Computed values

Crystal & Symmetry & Functional & ΔH$_{f}$ [eV/atom] \\
\hline
La3Sc & Pm-3m & r2SCAN & 0.05 \\